FeNi3 (110) in P4/mmm (film thickness 7.0 Å) was studied in PBEsol, where its average nearest-neighbour interatomic distance equals 2.410 angstrom, its slab thickness between the outermost nuclei equals 5.282 angstrom and its minimum interatomic distance equals 2.394 angstrom.

Within r²SCAN, Ag2ScZn (010) in Cmcm (film thickness 10.2 Å) is found to have an average nearest-neighbour interatomic distance of 2.748 angstrom, a slab thickness between the outermost nuclei of 8.081 angstrom and a minimum interatomic distance of 2.693 angstrom.